Calculated properties

| formula | space group | method | remark | mixing enthalpy with respect to Fm-3m AgBr and Fm-3m CuBr [meV per atom] |
|---|---|---|---|---|
| Ag<sub>3</sub>CuBr<sub>4</sub> | Pm-3m, #221 | GFN1-xTB (tight binding) | doubtful: the cell and its end members may not have kept one structure | 30.09 |
| AgCu<sub>3</sub>Br<sub>4</sub> | Pm-3m, #221 | r2SCAN | doubtful: the cell and its end members may not have kept one structure | 38.54 |